| crystal | symmetry | method | result |
|---|---|---|---|
| Au6PtBa12 | R-3, rhombohedral | r²SCAN | distance between the nearest barium and platinum atoms 3.10 angstrom; distance between the nearest barium and gold atoms 3.22 angstrom |
| AlTiSc2 | P4/mmm, tetragonal | r²SCAN | distance between the nearest scandium and aluminum atoms 3.05 angstrom; distance between the nearest scandium and titanium atoms 3.05 angstrom |
| AuRhMg2 | Fm-3m, cubic | r²SCAN | distance between the nearest magnesium and gold atoms 2.74 angstrom; distance between the nearest magnesium and rhodium atoms 2.74 angstrom |
| Np3PaRb3S8 | R-3m, rhombohedral | r2SCAN+rVV10 | distance between the nearest protactinium and sulfur atoms 2.75 angstrom; distance between the nearest neptunium and sulfur atoms 2.82 angstrom; distance between the nearest rubidium and sulfur atoms 3.35 angstrom |
| RhIr2Si2 | P-3m1 | r²SCAN | distance between the nearest iridium and silicon atoms 2.39 angstrom; distance between the nearest rhodium and silicon atoms 2.52 angstrom |
| BiPr | P4/mmm, tetragonal | r2SCAN+rVV10 | distance between the nearest praseodymium and bismuth atoms 3.45 angstrom |
| K3Mn2O8 | C2/m | r2SCAN+U | distance between the nearest manganese and oxygen atoms 1.61 angstrom; distance between the nearest potassium and oxygen atoms 2.71 angstrom |
| Li2CsI2Cl | Cmcm, orthorhombic | r2SCAN+rVV10 | distance between the nearest lithium and chlorine atoms 2.39 angstrom; distance between the nearest lithium and iodine atoms 2.70 angstrom; distance between the nearest cesium and iodine atoms 3.88 angstrom |
| AgCeGe | P63mc, hexagonal | r²SCAN | distance between the nearest silver and germanium atoms 2.66 angstrom; distance between the nearest cerium and germanium atoms 3.10 angstrom |
| PdK2O3 | P63/mcm, hexagonal | r²SCAN | distance between the nearest palladium and oxygen atoms 2.05 angstrom; distance between the nearest potassium and oxygen atoms 2.69 angstrom |
| SnRh2Ce | Amm2, orthorhombic | r²SCAN | distance between the nearest cerium and rhodium atoms 2.53 angstrom; distance between the nearest rhodium and tin atoms 2.72 angstrom |
| Cu2GdLiF8 | I422, tetragonal | r2SCAN+U | distance between the nearest copper and fluorine atoms 1.90 angstrom; distance between the nearest gadolinium and fluorine atoms 2.30 angstrom; distance between the nearest lithium and fluorine atoms 2.30 angstrom |
| olivine-type ScLiSiO4 | - | r²SCAN | distance between the nearest silicon and oxygen atoms 1.60 angstrom; distance between the nearest scandium and oxygen atoms 2.06 angstrom; distance between the nearest lithium and oxygen atoms 2.14 angstrom |
| HfOsSi | P-62m | r²SCAN | distance between the nearest osmium and silicon atoms 2.47 angstrom; distance between the nearest hafnium and silicon atoms 2.72 angstrom |
| BaGa2Sn3 | P6/mmm | r²SCAN | distance between the nearest gallium and tin atoms 2.99 angstrom; distance between the nearest barium and gallium atoms 3.74 angstrom |
| Ba2Ag2ZnO2Se2 | I4/mmm | r²SCAN | distance between the nearest zinc and oxygen atoms 2.11 angstrom; distance between the nearest barium and oxygen atoms 2.75 angstrom; distance between the nearest silver and selenium atoms 2.76 angstrom |
| Np3AcK4O12 | Im-3m, cubic | r²SCAN | distance between the nearest neptunium and oxygen atoms 1.96 angstrom; distance between the nearest actinium and oxygen atoms 2.41 angstrom; distance between the nearest potassium and oxygen atoms 3.09 angstrom |
| In2Au4AgBa | R-3m, rhombohedral | r²SCAN | distance between the nearest gold and indium atoms 2.81 angstrom; distance between the nearest silver and gold atoms 2.84 angstrom; distance between the nearest barium and gold atoms 3.40 angstrom |
| Nb2NiZn | P4/mmm | r²SCAN | distance between the nearest niobium and nickel atoms 2.69 angstrom; shortest Zn–Zn bond length 2.78 angstrom |
| PdF2-type NiF2 | Pa-3, cubic | r2SCAN+U | distance between the nearest nickel and fluorine atoms 2.03 angstrom |
| NbS3 | P21/m, monoclinic | r2SCAN+rVV10 | shortest S–S bond length 2.33 angstrom; distance between the nearest niobium and sulfur atoms 2.51 angstrom |
| AuY6Br10 | P-1, triclinic | r2SCAN+rVV10 | distance between the nearest yttrium and gold atoms 2.75 angstrom; distance between the nearest yttrium and bromine atoms 2.81 angstrom |
| Ag2CuZr | Pmm2, orthorhombic | r²SCAN | distance between the nearest copper and silver atoms 2.67 angstrom; distance between the nearest zirconium and copper atoms 2.79 angstrom; shortest Ag–Ag bond length 2.85 angstrom |
| ScTi | Amm2 | r²SCAN | shortest Ti–Ti bond length 2.86 angstrom; distance between the nearest scandium and titanium atoms 2.98 angstrom |
| Cr3Fe2O12 | P21/c, monoclinic | r2SCAN+U | distance between the nearest chromium and oxygen atoms 1.63 angstrom; distance between the nearest iron and oxygen atoms 1.96 angstrom |
| Rh5Zr2As | Pbam, orthorhombic | r²SCAN | distance between the nearest rhodium and arsenic atoms 2.55 angstrom; distance between the nearest zirconium and rhodium atoms 2.71 angstrom |
| PbBaP2O7 | Pnma, orthorhombic | r²SCAN | distance between the nearest phosphorus and oxygen atoms 1.52 angstrom; distance between the nearest lead and oxygen atoms 2.43 angstrom; distance between the nearest barium and oxygen atoms 2.68 angstrom |
| Am3Cr4LuO12 | Pm, monoclinic | r2SCAN+U | distance between the nearest chromium and oxygen atoms 1.96 angstrom; distance between the nearest lutetium and oxygen atoms 2.19 angstrom; distance between the nearest americium and oxygen atoms 2.31 angstrom |
| CoAcSrO4 | Ama2, orthorhombic | r2SCAN+U | distance between the nearest cobalt and oxygen atoms 1.93 angstrom; distance between the nearest actinium and oxygen atoms 2.51 angstrom; distance between the nearest strontium and oxygen atoms 2.52 angstrom |
| PmFrSe2 | R-3m, rhombohedral | r2SCAN+rVV10 | distance between the nearest promethium and selenium atoms 2.96 angstrom; distance between the nearest francium and selenium atoms 3.65 angstrom |
| Ru3Sc4Ge | R-3m, rhombohedral | r²SCAN | distance between the nearest scandium and ruthenium atoms 2.71 angstrom; distance between the nearest scandium and germanium atoms 2.82 angstrom |
| ZnAu7Ag4 | P-1, triclinic | r²SCAN | distance between the nearest gold and zinc atoms 2.58 angstrom; shortest Au–Au bond length 2.71 angstrom; distance between the nearest silver and gold atoms 2.82 angstrom; shortest Ag–Ag bond length 2.83 angstrom |